First-principles data

Within r2SCAN, Fe6CoRh4Ga (space group #47) is found to have a volume of 12.9 Å³/atom.
EuCo2C2 (space group #139) was studied in r2SCAN, where its volume equals 11.8 Å³/atom.
ZnFeO2 (space group #8) was studied in r2SCAN+U, where its volume equals 12.1 Å³/atom.
Mo7Si3 (space group #139) was studied in r2SCAN, where its volume equals 15.0 Å³/atom.
Within r2SCAN+U, LuMnO2(BO3) (space group #2) is found to have a volume of 10.5 Å³/atom.
MoNSeO7 (space group #14) was studied in r2SCAN+rVV10, where its volume equals 14.1 Å³/atom.
Within r2SCAN+rVV10, MgZrTe3 (space group Pnma) is found to have a volume of 33.4 Å³/atom.
Within r2SCAN, Sc2ReOs5B2 (space group P4/mbm) is found to have a volume of 13.5 Å³/atom.
Within r2SCAN, Mg19C3N7S2I (space group #194) is found to have a volume of 14.7 Å³/atom.
Pt3AlO2 (space group #166) was studied in r2SCAN, where its volume equals 12.4 Å³/atom.
Zn2OS (space group P41212) was studied in r2SCAN+rVV10, where its volume equals 15.7 Å³/atom.
LaAgMgSe3 (space group #7) was studied in r2SCAN, where its volume equals 25.4 Å³/atom.
Within r2SCAN, Mn4Cu2Au2N (space group #139) is found to have a volume of 13.6 Å³/atom.
Fe5Co3Ni2 (space group P2/m) was studied in r2SCAN, where its volume equals 11.4 Å³/atom.
CaVC (space group #129) was studied in r2SCAN, where its volume equals 17.4 Å³/atom.
MnSb2Se5 (space group #1) was studied in r2SCAN+rVV10, where its volume equals 25.9 Å³/atom.